Computed values

| Compound | Symmetry | Case | Functional | Remark | Result |
|---|---|---|---|---|---|
| bare Ge(100) in the p(2×2) buckled-dimer reconstruction | - | surface Ge atom (bonded to 3 Ge, and to Zn of the adsorbate; 0.4 Å below the adsorbate-free surface's top heavy atom) beside reacted ZnEt2 (split into C2H5Zn (on Ge) and C2H5 (on Ge)), adsorbed at a surface density of 0.78 × 10¹⁴ per cm² | r²SCAN on r²SCAN+rVV10 geometries | other products may be lower | Bader charge of Ge (ground state) -0.15 e; Bader charge of Ge (with the core hole, counting its charge) -0.47 e |
| hydroxylated monoclinic HfO2(-111) surface (2.3 terminal OH/nm², 2.3 bridging OH/nm²) | - | surface O atom (bonded to Hf, and to Hf of the adsorbate; 0.1 Å above the adsorbate-free surface's top heavy atom) beside the adsorbed product of the step (O)2HfCl2* + H2O → (O)2HfCl(OH)* + HCl (earlier: HfCl4 binds at O-H and loses Cl as HCl, then the grafted group loses Cl as HCl to another O-H), adsorbed at a surface density of 0.76 × 10¹⁴ per cm² | r²SCAN ΔSCF on r²SCAN+rVV10 geometries | its lab check passed, but had no case like this; the product may have lower forms | core-level O 1s binding energy (from the vacuum level of the adsorbate-free surface, calibrated to one measured line) 535.09 eV; core-level O 1s binding-energy shift (relative to the substrate's own line) -0.11 eV; initial-state part of the O 1s shift (relative to the substrate's own line) -0.30 eV; final-state (screening) part of the O 1s shift (relative to the substrate's own line) 0.19 eV |
| amorphous SiO2 surface bearing 4.1 OH groups per nm² | - | reaction Ru(tmm)(CO)3 → Ru(tmm)(CO)2* + CO (Ru(tmm)(CO)3 = tricarbonyl(trimethylenemethane)ruthenium) at a full inhibitor layer of HCOOH (bound by HCOOH + OH* → CHO2* + H2O; 4.1 per nm²), slab cell with a surface area of 1.45 nm² | ωB97M-V//r²SCAN+rVV10 | not checked against measurements; one patch of a glass that a learned potential made; the slab has a lower form | reaction energy (from the separated reactants to the adsorbed products) 0.83 eV |
| amorphous InGaZnO_x (In/Ga/Zn molar ratio 2/3/1) | - | O atom (bonded to 2 In and 1 Ga; 3.12 Å from the defect) at an O vacancy holding one H (charge -1; as H on metal; the missing O was bonded to 1 In and 2 Ga; nearest metals Ga at 1.8 Å, Ga at 1.8 Å, In at 2.1 Å, Ga at 3.6 Å and Ga at 3.6 Å) | r2SCAN | such values missed their lab check; a learned potential made the glass; it may ionize in a larger cell; metals trap two of the electrons, and in HSE06 such forms are almost never as stable as charge +1 | quadrupole coupling C_Q of ¹⁷O 5.64 MHz; field-gradient asymmetry η 0.21 |
| ilmenite-type NdScO3 | - | stress-free | LDA | not checked against measurements; the ilmenite-type cell's phonons weren't tested | energy relative to the perovskite phase 648.3 meV per formula unit |
| Si vacancy near the SiO2/Si(001) interface (model 3) | - | 4.8 Å into Si from interface 2, 4-fold Si-coordinated site | HISS | one site in one model; a nearby site is lower; a lower state of another sort isn't counted; not converged with the cell's size; the same calculation in HSE06 missed its lab check | transition level above valence band of Si (+1/0) 0.26 eV |
| adsorbed palladium cluster of 4 atoms on the clean W-terminated WC(0001) surface | - | adsorption only, no surface reaction | r²SCAN+rVV10 | this method missed its lab check; a larger cell may hold a lower, longer shape | energy of the heaped or upright form less the flat-lying form 2.09 eV |
| Cu2O(100) with 5.6 bridging OH per nm² (a model of copper's native oxide) | - | reaction Ru(EtCp)(dmpd) → C14H19Ru* + H* (by C-H scission; Ru(EtCp)(dmpd) = (2,4-dimethylpentadienyl)(ethylcyclopentadienyl)ruthenium), 1.43 nm² cell | HSE06-D3(BJ)//r²SCAN+rVV10 | r2SCAN+rVV10 missed its lab check on barriers | transition-state energy (relative to the separated reactants) 0.42 eV |
| (0001)-oriented β-Si3N4 with surface concentrations of 6.0 × 10¹⁴ NH2/cm² and 6.0 × 10¹⁴ NH/cm² | - | N atom (in C6H23HfN6Ti; bonded to 2 C and Ti; one of 3 alike) of the adsorbed product of the step Hf-N-H* + Ti(NMe2)4 → Hf-N-Ti(NMe2)3* + HNMe2 (earlier: HfCl4 binds at N-H and loses Cl as HCl, then NH3 replaces the grafted group's Cl with NH2, releasing HCl (three times)), adsorbed at a surface density of 0.67 × 10¹⁴ per cm² | PBEsol ΔSCF on r²SCAN+rVV10 geometries | its lab check passed, but had no case like this; the product may have lower forms | core-level N 1s binding energy (from the vacuum level of the adsorbate-free surface, calibrated to one measured line) 401.17 eV; core-level N 1s binding-energy shift (relative to the substrate's own line) 0.62 eV |
| amorphous InGaZnO_x (In/Ga/Zn molar ratio 1/1/4) | - | O atom (bonded to 1 In and 2 Zn; to 1 In and 3 Zn without the defect; 2.49 Å from the defect) at an O vacancy holding one H (charge +1; as H on metal; the missing O was bonded to 1 Ga and 3 Zn; nearest metals Ga at 1.7 Å, Zn at 1.9 Å, Zn at 2.5 Å, Zn at 2.6 Å and Zn at 3.2 Å) | HSE06 on r²SCAN geometries | such values missed their lab check; a learned potential made the glass; includes a lasting rearrangement of the glass | quadrupole coupling C_Q of ¹⁷O 5.01 MHz |
| CH3C(O)O adsorbed on Ru(0001) | - | - | rev-vdW-DF2 | this method missed its lab check | formation energy (against CH4(g), H2O(g) and H2(g)) 0.95 eV |
| ZnO(0001) (wurtzite, hydroxylated, 5.6 bridging OH/nm²) | - | Cl atom (in ClH2Si; bonded to Si) of the adsorbed product of the step O-H* + SiH2Cl2 → O-SiH2Cl* + HCl, adsorbed at a surface density of 0.92 × 10¹⁴ per cm² | r²SCAN+rVV10 | the slab has an unscreened polarization field; the product may have lower forms | bond length Cl-Si 2.11 Å; height above the adsorbate-free surface's top heavy atom 1.5 Å |
| the gas-phase reaction TeHF → Te + HF | - | - | transition-state theory on CCSD(T)//PBE0-D3(BJ) | not checked against measurements; the products need a change of spin | log10 of the high-pressure rate constant in s⁻¹ (200 °C) -7.3; log10 of the high-pressure rate constant in s⁻¹ (300 °C) -3.7; log10 of the high-pressure rate constant in s⁻¹ (400 °C) -1.2 |
| nitrogen incorporated in place of oxygen in the amorphous InGaZnO4 network | - | O site with Ga–O = 1.82 Å and In–O = 2.10, 2.11 Å before defect formation, EF = E_CBM, chemical potentials from ½N2 and ½O2 | DD-PBE0 | a learned potential made the glass; not checked against measurements, and a related check on crystals missed; one site in one model | formation energy (charge +1) 6.29 eV; formation energy (charge -1) 3.94 eV |
| O-site N in amorphous Ga-Zn mixed oxide ([Ga]:[Zn] = 2:1) | - | at the oxygen site bound to gallium at 1.81 and 1.88 Å and to zinc at 1.99 Å before defect formation | HSE06 | a learned potential made the glass; not checked against measurements, and a related check on crystals missed; a single hole may be bound too weakly; one site in one model | transition level below conduction band (+1/0) 1.66 eV; transition level below conduction band (0/-1) 0.99 eV; transition level above valence band (+1/0) 1.65 eV; transition level above valence band (0/-1) 2.32 eV |
| amorphous InZnO_x (In/Zn = 1/1) | - | O atom (bonded to 1 In and 3 Zn at 1.95 to 2.42 Å), sample 4, generated by quenching, no defect introduced | r²SCAN with semicore states | such values missed their lab check; a learned potential made the glass; the sign means little, as η is near 1 | quadrupole coupling C_Q of ¹⁷O 3.93 MHz |
| *MoHCl3 → *MoCl3 + *H over Mo(110) | - | - | RPBE//rev-vdW-DF2 | further bonds break past the saddle | activation barrier from the adsorbed reactant 0.75 eV |
| the reaction Co(iPr-dad)2(g) → Co(s) + 10/3 CH3CHCH2(g) + 4 HCN(g) + 2 CH4(g) | - | iPr-dad: 1,4-diisopropyl-1,4-diazabutadiene | rev-vdW-DF2 | this method missed its lab check, putting depositions too far uphill | electronic reaction energy 6.26 eV; reaction free energy with each gas at 1 bar (200 °C) -1.19 eV; reaction free energy with each gas at 1 bar (300 °C) -2.58 eV; reaction free energy with each gas at 1 bar (400 °C) -3.96 eV |
| rutile (titania) | - | tungsten at the titanium position (W_Ti), charge +1, spin 1/2, about D2h symmetry, nucleus: O with 3 Ti at 1.94 to 1.96 Å, 5.44 Å from the atom with the most spin, mean of 4 alike | PBEsol on HSE06 geometries | - | isotropic ¹⁷O hyperfine coupling a -1.42 MHz; axial ¹⁷O hyperfine coupling b (A∥ = a + 2b) 0.05 MHz; quadrupole coupling eQVzz/h of ¹⁷O 0.93 MHz; net spin on the atom (in its Voronoi cell) 0.001 electrons |
| HfCl4 on TiN(111) covered by a full layer of O at the positions the next N atoms would take | - | molecular adsorption, coverage 1.08 nm⁻² | r²SCAN+rVV10 | an idealized termination; at best metastable, as a reacted form is lower in r2SCAN+rVV10 | deformation energy of the surface 0.01 eV; deformation energy of the adsorbate 0.01 eV; interaction energy of the deformed adsorbate and surface -0.51 eV; nonlocal dispersion term of the adsorption energy -0.38 eV; zero-point energy change on adsorption 0.01 eV; highest harmonic wavenumber of the adsorbate 399 cm-1 |
| a single Cu adatom at a close-packed step, with Sn in every second site of its edge, of Cu(100) | - | - | r²SCAN+rVV10 | the adatom is metastable, as it's lower once it enters or rearranges the surface; the added element's arrangement is assumed | energy at the step's foot relative to the terrace -0.420 eV |
| zinc blende Si0.5Ge0.5 | - | germanium vacancy (V_Ge), an ordered alloy, charge 0, atom: Ge with 4 Si at 2.41 to 2.56 Å, 3.6 Å from the defect | HSE06 ΔSCF on r²SCAN geometries | such values missed their lab check; metastable, as the same atoms form a lower defect; one k-point can split like atoms by about 0.3 eV | core-level Ge 2p binding-energy shift (relative to the perfect crystal) 0.03 eV |
| *CH3NHC → *CH3NC + *H over W(110) | - | - | harmonic transition-state theory on RPBE//rev-vdW-DF2 | - | log10 of the forward rate constant in s⁻¹ (200 °C) 4.3; log10 of the forward rate constant in s⁻¹ (300 °C) 6.0; log10 of the forward rate constant in s⁻¹ (400 °C) 7.2; log10 of the backward rate constant in s⁻¹ (300 °C, per site at unit coverages) -0.2 |
| alpha-aluminum oxide | R-3c | fluorine at the oxygen position (F_O), charge 0, spin 1/2, about C2 symmetry, nucleus: O with 4 Al at 1.87 to 1.99 Å, 1.89 Å from the atom with the most spin, mean of 2 alike | HSE06 | this charge is never the stable one | net p spin on the atom (in its PAW sphere) 0.010 electrons |